First-principles data

r²SCAN gives S in an interstitial position (S_i) in pentatitanium trisilicide (#193) (lowest-energy site, S coordinated by 6 Ti) a d_min(S-Ti) of 2.36 Å and a shortest distance from S to any Ti site of the undistorted host lattice of 2.26 Å.